DFT results

ωB97M-V//ωB97X-D3(BJ) run on the gas-phase dissociation MgH(OEt)⁻ → Mg(OEt) + H⁻ (remark: not checked against measurements) finished: dissociation energy (T = 0 K) = 2.42 eV
transition-state theory on rev-vdW-DF2//r2SCAN+rVV10 (no better than guessing on published processes) run on bare Cu(111) versus amorphous SiO2 with 4.1 OH per nm², initial uptake of RuO4 after the inhibitor trimethoxy(phenyl)silane (100 Pa; a full layer wherever it stays), precursor at 10 Pa (remark: this method missed its lab check on sticking probabilities; first steps on ideal surfaces, not a film's selectivity; one patch of a glass that a learned potential made; the limits are for a further step that takes 1 s or no time; the slab has a lower form; this approach missed its lab check on selectivity; uptake on Cu(111) may be too high) finished: lower bound on log10 of the ratio of uptake rates, Cu(111) to SiO2, at 150 °C = 12.2, lower bound on log10 of the ratio of uptake rates, Cu(111) to SiO2, at 250 °C = 10.7, lower bound on log10 of the ratio of uptake rates, Cu(111) to SiO2, at 350 °C = 9.6, orders of magnitude by which uptake on Cu(111) is faster than on SiO2 at 150 °C, upper limit = 24.7, orders of magnitude by which uptake on Cu(111) is faster than on SiO2 at 250 °C, upper limit = 23.1, orders of magnitude by which uptake on Cu(111) is faster than on SiO2 at 350 °C, upper limit = 21.9